Calculated properties

With r²SCAN shifted to the HSE06 gap with spin–orbit coupling, we obtain for orthorhombic BiB3O6 a lowest photon energy with direct absorption coefficient α_dir ≥ 1 μm⁻¹ of 4.43 eV, a computed absorption onset relative to the band gap of 0.11 eV, a lowest photon energy with direct absorption coefficient α_dir ≥ 10 μm⁻¹ of 4.58 eV, a direct contribution to the absorption coefficient at 589 nm of 0.00 per μm and a η_max of an ideal 0.5 μm thick solar cell (direct transitions only) of 0.0 %.